First-principles data

HSE06 with spin–orbit coupling gives holes in Ca2ZnGe2O7 in P-421m a Seebeck coefficient at 600 K (doping 1e+18 per cm³) of 780 μV/K, a Seebeck coefficient at 600 K (doping 1e+19 per cm³) of 581 μV/K, a Seebeck coefficient at 600 K (doping 1e+20 per cm³) of 383 μV/K and a Seebeck coefficient at 600 K (doping 1e+21 per cm³) of 186 μV/K.
r2SCAN meta-GGA predicts that perovskite-type CdGeO₃ has a highest phonon frequency of 747 cm-1, a mean phonon frequency of 346 cm-1, a Debye temperature of the mean phonon frequency of 663 K, a widest phonon gap of 7 cm-1, a zero point energy of 64.3 meV/atom and an isochoric specific heat at 298 K of 0.416 J/(g K).
r2SCAN meta-GGA predicts that rhombohedral Sr₃CaRhO₆ in R3̄c, no. 167 has a mean on site force constant (Sr) of 112 N/m, a mean on site force constant (Ca) of 170 N/m, a mean on site force constant (Rh) of 521 N/m and a mean on site force constant (O) of 144 N/m.
r2SCAN meta-GGA gives tetragonal SrMg₂V₂O₈ in I4₁cd, no. 110 a rms displacement at 298 K (O, c) of 0.092 Å and a rms displacement at 298 K (O, perpendicular to c) of 0.091 Å.